DFT results

BEEF-vdW gives SrBe2As2 (I4/mmm) a hole conductivity effective mass (directional harmonic mean) of 0.198 m0, a modulus of rigidity (Hill average) of 28.62 GPa, a Hill-averaged Young's modulus of 74.09 GPa, an elastic stiffness c11 of 151.9 GPa and an elastic stiffness c12 of 8.75 GPa.
GGA-PBEsol predicts that LaInS$_{2}$ (R3m) has a hole conductivity effective mass (directional harmonic mean) of 0.372 m0, a modulus of rigidity (Hill average) of 15.17 GPa, a Hill-averaged Young's modulus of 40.24 GPa, an elastic stiffness c11 of 67.32 GPa and an elastic stiffness c12 of 33.72 GPa.
DFT-LDA predicts that Mn$_{2}$GeS$_{4}$ (I-42m) has a hole conductivity effective mass (directional harmonic mean) of 1.456 m0 and a max. atomic spin moment m$_{s}$ of 4.084 Bohr magnetons. Experimentally, Mn2GeS4 (orthorhombic, Pnma) has an ordered moment of 4.7 μB (for Mn, 4.2 K).
HLE17 predicts that Na2H2Cl3F (Pm) (remark: doubtful) has a hole conductivity effective mass (directional harmonic mean) of 3.416 m0.
TASK predicts that ordered Na$_{0.5}$Li$_{1.5}$Se (P-4m2) has a hole conductivity effective mass (directional harmonic mean) of 0.894 m0.
r2SCAN+SOC predicts that Fr$_{2}$BaPbF$_{6}$ (R3) (remark: doubtful) has a hole conductivity effective mass (directional harmonic mean) of 1.195 m0.
DFT-LDA predicts that FrRbK$_{2}$OBr$_{2}$ (I4mm) (remark: doubtful) has a hole conductivity effective mass (directional harmonic mean) of 1.598 m0.
BLYP predicts that AgTlGeCl$_{6}$ (P312) has a hole conductivity effective mass (directional harmonic mean) of 1.846 m0.
MGGAC gives Al$_{3}$BP$_{2}$As$_{2}$ (Pmm2) a hole conductivity effective mass (directional harmonic mean) of 0.379 m0.
r2SCAN meta-GGA predicts that NaVCl$_{6}$ (R-3) (remark: doubtful) has a hole conductivity effective mass (directional harmonic mean) of 2.852 m0.
TASK gives LiScNiSi (F-43m) a hole conductivity effective mass (directional harmonic mean) of 0.380 m0.
GGA-PBEsol predicts that GaAl$_{2}$As$_{2}$Sb (I-4m2) has a hole conductivity effective mass (directional harmonic mean) of 0.153 m0, a modulus of rigidity (Hill average) of 35.54 GPa, a Hill-averaged Young's modulus of 89.90 GPa, an elastic stiffness c11 of 118.2 GPa and an elastic stiffness c12 of 25.27 GPa.
OFR2 predicts that AgH$_{3}$N$_{3}$C$_{3}$O$_{3}$Cl (R3m) (remark: doubtful) has a hole conductivity effective mass (directional harmonic mean) of 8.326 m0.
GGA-PBEsol gives Ca$_{3}$SiF$_{2}$ (Cmcm) a hole conductivity effective mass (directional harmonic mean) of 0.453 m0, a modulus of rigidity (Hill average) of 26.67 GPa, a Hill-averaged Young's modulus of 67.17 GPa, a ν$_{H}$ of 0.259 and a polycrystalline longitudinal sound velocity of 5.771 km s⁻¹.
GGA-PBEsol gives In$_{3}$GaAl$_{2}$P$_{4}$As$_{2}$ (Cm) a hole conductivity effective mass (directional harmonic mean) of 0.166 m0, a modulus of rigidity (Hill average) of 36.89 GPa, a Hill-averaged Young's modulus of 94.37 GPa, a max. Γ phonon freq. (computed cell) of 412.8 cm^-1, an excess enthalpy over a mechanical mixture of Cm Ga$_{2}$AlP$_{2}$As and Cm In$_{2}$AlP$_{2}$As of -4.431 meV atom⁻¹ and a ν$_{H}$ of 0.279.
GGA-PBEsol gives MgCdSi$_{2}$P$_{4}$ (I-4) a hole conductivity effective mass (directional harmonic mean) of 0.346 m0, a modulus of rigidity (Hill average) of 36.34 GPa, a Hill-averaged Young's modulus of 94.63 GPa, an elastic stiffness c11 of 121.3 GPa and an elastic stiffness c12 of 59.14 GPa.